Simulation summary

| Crystal | Symmetry | Functional | Smallest first-neighbour distance of lanthanum [Å] | Longest La–X distance (X = first-shell neighbor) [Å] |
|---|---|---|---|---|
| SrLa2SnO6 | P21/c | DFT-PBEsol | 2.252 | 2.573 |
| La2Pd2ZnSn | Pc, No. 7 | DFT-PBEsol | 2.971 | 4.001 |
| La4N3F3 | P2/m, No. 10 | DFT-PBE | 2.284 | 2.780 |